PBE gives monoclinic CdHg3SeTe3 (space group Cm) a ΔE_mix vs. Cm Cd4SeTe3 and Cm Hg4SeTe3 of -3.633 meV/atom.